Simulation summary

PBE run on ordered Mg₀.₂Zn₀.₈O [I4̄], point defect V_Zn⁰, 30-atom cell, from the pure elements (remark: doubtful: it includes the strain energy of another functional's geometry) finished: formation energy E_f = 6.12 eV
r2SCAN run on TiMo3S8 [P-6m2], neutral Mo vacancy (site 1 of 2), 36-atom cell, from the pure elements (remark: doubtful: it includes the strain energy of another functional's geometry) finished: formation energy E_f = 7.07 eV
MACE-MPA-0 (machine-learned potential) run on SnSi₂Ge₃ [P3m1], point defect V_Si⁰ (site 2 of 2), 24-atom cell, from the pure elements finished: formation energy E_f = 1.72 eV
r2SCAN+rVV10 run on ScAl₃O₆ [R3], point defect V_Al⁰ (site 1 of 3), 40-atom cell, from the pure elements finished: formation energy E_f = 12.58 eV
PBEsol run on CsCl-type IrAl, point defect Hᵢ⁰, 32-atom cell, Al-rich finished: formation energy E_f = 1.52 eV
PET-OMat-S (machine-learned potential) run on Sc2GaAlO6 [R3], neutral Sc-on-Ga antisite, 40-atom cell, from the pure elements finished: formation energy E_f = -4.15 eV
PET-OMAD-S (machine-learned potential) run on Ge₃SSeTe [P3m1], point defect V_Te⁰, 24-atom cell, from the pure elements finished: formation energy E_f = 1.72 eV
PET-OMat-S (machine-learned potential) run on HfSiC₂ [P6₃mc], point defect V_Hf⁰, 32-atom cell, from the pure elements finished: formation energy E_f = 7.40 eV
r2SCAN+SOC run on Zr₂TaNb₅N₅ [Pmm2], point defect V_Zr⁰ (5-fold site), 26-atom cell, from the pure elements (remark: doubtful: it includes the strain energy of another functional's geometry) finished: formation energy E_f = 3.09 eV
r2SCAN run on CoNiSi₄ [R3̄m], point defect Ni_Si⁰ (4-fold site), 24-atom cell, from the pure elements finished: formation energy E_f = 1.07 eV
PBE run on ZrSnSe₄ [P3̄m1], point defect V_Sn⁰, 24-atom cell, from the pure elements (remark: doubtful: it includes the strain energy of another functional's geometry) finished: formation energy E_f = 2.58 eV
MACE-MPA-0 (machine-learned potential) run on WMoSSe₃ [P3m1], point defect V_S⁰ (next to 3 Mo), 36-atom cell, from the pure elements (remark: doubtful: it includes the strain energy of another functional's geometry) finished: formation energy E_f = 2.60 eV
PBE run on Al₂AsBi [P3m1], point defect V_Al⁰ (next to 1 As and 3 Bi), 36-atom cell, from the pure elements (remark: doubtful) finished: formation energy E_f = 0.82 eV
PBEsol run on SrN₂ [I4/mmm], point defect V_N⁰, 24-atom cell, N-rich (remark: doubtful: it includes the strain energy of another functional's geometry) finished: formation energy E_f = 1.06 eV
SevenNet-l3i5+D3(BJ) (machine-learned potential) run on HfSSe, point defect V_Se⁰ in a sheet, 36-atom cell, from the pure elements finished: formation energy E_f = 2.22 eV
MACE-MPA-0 (machine-learned potential) run on xenotime-type LuPO₄, point defect Oᵢ⁰, 36-atom cell, from the pure elements finished: formation energy E_f = 2.47 eV
LDA run on Ga5AlAs6 [P3m1], neutral Al vacancy, 48-atom cell, from the pure elements (remark: doubtful: it includes the strain energy of another functional's geometry) finished: formation energy E_f = 3.87 eV
PBE run on Ba2GeSi [Amm2], neutral Ba vacancy (next to 8 Ba, 4 Ge and 3 Si), 28-atom cell, from the pure elements (remark: doubtful: it includes the strain energy of another functional's geometry) finished: formation energy E_f = 1.90 eV
r2SCAN run on NaLiTa₂O₆ [R3], point defect V_Na⁰, 40-atom cell, from the pure elements finished: formation energy E_f = 5.70 eV
PBE run on Ti₄CN₃ [R3̄m], point defect V_C⁰, 32-atom cell, from the pure elements finished: formation energy E_f = 1.04 eV
PBEsol run on 3C-SiC, point defect V_C⁰, 54-atom cell, C-rich finished: formation energy E_f = 4.28 eV
PBEsol run on Si, point defect V_Si⁰, 54-atom cell, from the pure elements (remark: doubtful: it includes the strain energy of another functional's geometry) finished: formation energy E_f = 3.11 eV; vs measured: Si (Fd-3m): vacancy formation energy = 3.6 eV (error 0.5 eV)
PBE+D3(BJ) run on WMoSe4 [P-6m2], neutral Se vacancy (next to 3 Mo), 24-atom cell, from the pure elements finished: formation energy E_f = 3.17 eV
MACE-MPA-0 (machine-learned potential) run on ZrTa₄C₅ [C2/m], point defect V_C⁰ (next to 6 Ta), 30-atom cell, from the pure elements finished: formation energy E_f = 0.68 eV
MACE-MPA-0 (machine-learned potential) run on LiMgN [Pnma], neutral Mg vacancy, 24-atom cell, from the pure elements finished: formation energy E_f = 3.05 eV
PBE run on Y₃Ti₃Al₂C₂ [P4mm], point defect V_Al⁰ (8-fold site), 30-atom cell, from the pure elements finished: formation energy E_f = 3.03 eV
r2SCAN run on Hf3Ge3N8 [R3], neutral H interstitial, 28-atom cell, from the pure elements (remark: doubtful: it includes the strain energy of another functional's geometry) finished: formation energy E_f = 1.02 eV
PBEsol run on TaWN2 [Pmm2], neutral H interstitial, 32-atom cell, from the pure elements finished: formation energy E_f = 1.71 eV
PBEsol run on TaNbO₅ [Pmm2], point defect V_O⁰ (site 2 of 7), 28-atom cell, from the pure elements (remark: doubtful: it includes the strain energy of another functional's geometry) finished: formation energy E_f = 5.59 eV
PBEsol run on Mg5ZnO6 [Cm], neutral O vacancy (site 2 of 6), 36-atom cell, from the pure elements finished: formation energy E_f = 6.26 eV
LDA run on MgIr₂O₄ [Fd3̄m], point defect V_Mg⁰, 28-atom cell, from the pure elements (remark: doubtful: it includes the strain energy of another functional's geometry) finished: formation energy E_f = 3.67 eV
r2SCAN run on Pb₃Si₂C [I4̄m2], point defect V_Pb⁰ (next to 4 Si), 30-atom cell, from the pure elements finished: formation energy E_f = 0.20 eV